Crystal & Symmetry & Functional & E$_{g}$ (r2SCAN, no SOC) [eV] \\
\hline
rhombohedral Na$_{3}$WO$_{3}$F$_{3}$ & R3 & r2SCAN & 5.04 \\
rhombohedral Sr2PdPtO6 & R-3 & r2SCAN & 0.40 \\
triclinic C$_{6}$H$_{10}$N$_{3}$O$_{6}$PZn & P$\bar{1}$ & r2SCAN & 5.04 \\
trigonal Sr$_{3}$Ga$_{2}$ZrO$_{8}$ & P$\bar{3}$m1 & r2SCAN & 4.20 \\
orthorhombic SrAg$_{2}$GeSe$_{4}$ & Pmn2$_{1}$ & r2SCAN & 1.05 \\
triclinic C$_{13}$H$_{12}$Cl$_{3}$N$_{3}$Zn & P$\bar{1}$ & r2SCAN & 1.91 \\
cubic Cs$_{2}$ZnFe(CN)$_{6}$ & Fm$\bar{3}$m & r2SCAN & 4.63 \\
rhombohedral SnGeO$_{3}$ & R$\bar{3}$ & r2SCAN & 2.22 \\